Computed values

chalcopyrite BeSnAs2 by HSEsol (remark: without LO-TO splitting) → highest optical phonon frequency at Γ 544 1/cm
Sc2GeP (Cmcm), (111) surface by DFT (r2SCAN) → WF 4.03 eV